Computed values

Nb2Mn3Pt in R-3m
functional: r2SCAN+rVV10
average DOS within approximately ±0.4 eV of the Fermi level: 0.943 states/eV per atom

La3Cr2N6 in I4/mmm
functional: PBEsol+SOC
average DOS within approximately ±0.4 eV of the Fermi level: 0.626 states/eV per atom
largest orbital moment magnitude on any atom: 0.001 Bohr magnetons

Ba5InSi2 in Fmmm, Al incorporated on the In sublattice (Al_In), substitution level 1/4
functional: DFT-r2SCAN
average DOS within approximately ±0.4 eV of the Fermi level: 0.820 states/eV per atom

Ti5In2 in C2/m
functional: DFT-PBEsol
average DOS within approximately ±0.4 eV of the Fermi level: 1.151 states/eV per atom